PBEsol run on N₄Ti₃Zr(110) (P4/mmm, #123), 8.6 Å thick layer finished: surface energy per unit area = 1.43 J/m^2
WC run on Al₆CuRu₅ (Cmmm, #65), neutral aluminum vacancy (V_Al) (next to 6 Al and 8 Ru), 24-atom host supercell finished: density of states N(E) averaged over approximately EF ± 0.4 eV = 0.662 states/eV per atom
optB86b-vdW run on Pd (Fm-3m), (111) surface, 15.7 Å film (remark: doubtful: it includes the strain energy of another functional's geometry) finished: surface energy per unit area = 1.74 J/m^2 [lab value: Pd (fcc, Fm-3m): mean surface energy = 2.1 J/m²]
PBEsol run on GeO₄Si(110) (C222₁, #20), 5.0 Å thick layer finished: surface energy per unit area = 0.59 J/m^2
PBE+D3(BJ) run on CuC2N2S2 (P-1) (remark: not the ground state; doubtful) finished: total magnetic moment per atom = 0.14 μ_B/atom
r²SCAN run on TiTaAl6 (P4/mmm), neutral Ti vacancy, 32-atom cell finished: density of states N(E) averaged over approximately EF ± 0.4 eV = 0.289 states/eV per atom
PBEsol run on rhombohedral elemental antimony finished: a-axis length = 4.327 angstrom, length of lattice vector c = 11.05 angstrom, D_calc = 6.770 g cm⁻³, average nearest-neighbor distance ⟨dNN⟩ = 2.931 angstrom, closest atom–atom distance = 2.931 angstrom [lab value: a = 4.31, c = 11.279 Å (arsenic structure, 299 K, X-ray diffraction), density = 6.69 g/cm³ (grey)]
PBEsol run on Cl₂KRb(112̄0) (R3̄m, #166), 4.5 Å thick layer finished: electron affinity (EA) = 1.35 eV
PBEsol run on HfO₈Zr₃ (Amm2, #38), nitrogen on the oxygen site (N_O) (site 2 of 6), with 12.5% nitrogen (remark: doubtful) finished: maximum atom-resolved spin moment = 0.500 μB
PBE run on BiLi₂NbO₆(112̄0) (R3̄, #148), 5.3 Å thick layer finished: ionization potential (IP) = 6.74 eV
SCAN run on Cd₂IP₃(001) (C2/c, #15), 7.4 Å thick layer (remark: doubtful: it includes the strain energy of another functional's geometry) finished: surface energy per unit area = 0.72 J/m^2
HSEsol run on PdPtS₂(100) (P2/m, #10), 9.2 Å thick layer finished: computed bandgap = 1.11 eV
LDA run on chalcopyrite copper aluminium disulphide(110) (I4̄2d, #122), 5.6 Å thick layer finished: electron affinity (EA) = 4.66 eV
PBE run on Al₅InP₆(010) (Cm, #8), 11.7 Å thick layer finished: ionization potential (IP) = 5.66 eV
PBE run on AuGaTe₂ (P3m1, #156) finished: c33 = 72.20 GPa, c44 = 10.15 GPa
PBE run on AlCo₂Ta (P4/mmm, #123), copper on the cobalt site (Cu_Co), with 25% copper finished: density of states N(E) averaged over approximately EF ± 0.4 eV = 0.721 states/eV per atom
r²SCAN run on SSe₃W₂ (P3m1, #156) finished: computed widest band gap in the vicinity of the Fermi level = 0.938 eV, computed E_gap (HOMO-LUMO) = 0.938 eV
PBEsol run on Li, (110) film, about 11 Å thick, with Sc for the outermost Li finished: average nearest-neighbor distance ⟨dNN⟩ = 3.024 angstrom, distance between the outermost atomic planes = 9.297 angstrom, substituent–host NN distance in the slab = 3.077 angstrom
PBEsol run on HgS, (110) film, about 12 Å thick, with Te for the outermost S finished: average nearest-neighbor distance ⟨dNN⟩ = 2.532 angstrom, distance between the outermost atomic planes = 11.56 angstrom, substituent–host NN distance in the slab = 2.748 angstrom
HSE06 run on Br₃Cs₂I₃Mg₂ (P6̄m2, #187), aluminum on the magnesium site (Al_Mg), site fraction 1/6 finished: computed widest band gap in the vicinity of the Fermi level = 2.465 eV, computed E_gap (HOMO-LUMO) = 1.054 eV, net spin magnetic moment per cell = 1 μB, maximum atom-resolved spin moment = 0.298 μB
HSE06@PBE run on GeN₄Si₂(010) (P2₁/m, #11), 5.9 Å thick layer finished: computed bandgap = 2.96 eV
PET-OMAD-S+D3(BJ) (machine-learned potential) run on Ga₂SeTe (P3̄m1, #164) finished: formation energy per atom = -0.36 eV atom⁻¹
PBE run on fluorite CdF2 (Fm-3m), (111) surface, 15.8 Å film finished: ionization potential (IP) = 8.26 eV [lab value: CdF2 (Fm-3m): ionisation energy = 11.7 eV (photoemission threshold, UPS)]
PBEsol+D3(BJ) run on Bi₂Sb₄Se₆Te₃ (C2/m, #12), 2D form, 2-layer finished: ionization potential (IP) = 5.08 eV
optB88-vdW run on Ru2Rh (Cmcm), (001) surface, 6.4 Å film finished: density of states N(E) averaged over approximately EF ± 0.2 eV = 1.362 states/eV per atom
AM05 run on galena (PbS) (Fm-3m), (001) surface, 15.0 Å film finished: surface energy per unit area = 0.20 J/m^2
PBE+D3(BJ) run on In3AlO6 (R3) (remark: doubtful) finished: directional harmonic mean hole mass ⟨1/mh*⟩⁻¹ = 2.630 m_0
PBEsol run on CN₂Ta₂V (P3m1, #156) finished: density of states N(E) averaged over approximately EF ± 0.4 eV = 0.454 states/eV per atom
r²SCAN run on Ga2AlInO6 (R3) (remark: doubtful) finished: directional harmonic mean hole mass ⟨1/mh*⟩⁻¹ = 1.484 m_0
PBE run on aluminum trihydride (AlH₃) (Pnnm, #58), neutral aluminum vacancy (V_Al) (site 1 of 2), 48-atom host supercell finished: greatest distance moved by any host atom = 3.328 angstrom
revPBE run on GeS₅Se₃Sn₃, 2D form finished: computed bandgap = 0.72 eV
HSE06 run on AlInS₃ (R3c, #161), titanium on the indium site (Ti_In), site fraction 1/6 finished: computed widest band gap in the vicinity of the Fermi level = 1.584 eV, computed E_gap (HOMO-LUMO) = 0.000 eV, net spin magnetic moment per cell = 1 μB, maximum atom-resolved spin moment = 0.749 μB